crystal & case & method & remark & result \\
\hline
bare Ru(0001) & surface Ru atom (bonded to 9 Ru, and to W of the adsorbate; level with the adsorbate-free surface's top heavy atom) beside reacted W(NtBu)2(NMe2)2 (split into C10H24N3W (on Ru) and C2H6N (on Ru)), coverage 0.63 per nm² & RPBE ΔSCF on r2SCAN+rVV10 geometries & its lab check passed, but had no case like this; other products may be lower & core-level Ru 3d5/2 binding energy (from the Fermi level, calibrated to one measured line) 279.67 eV; core-level Ru 3d5/2 binding-energy shift (relative to the substrate's own line) -0.33 eV \\
bare RuAl(110) surface & surface Ru atom (bonded to 6 Al and 4 Ru, and to 3 C and Ru of the adsorbate; 0.4 Å above the adsorbate-free surface's top heavy atom) beside intact adsorbed Ru(EtCp)2, adsorbate coverage of 1.00 per nm² & PBEsol ΔSCF on r2SCAN+rVV10 geometries & its lab check passed, but had no case like this; partly dissociated, with a bond stretched by over 18%; its calibration, in a metal, may not carry over; at best metastable, as a reacted form is lower & core-level Ru 3d5/2 binding energy (from the Fermi level, calibrated to one measured line) 279.44 eV \\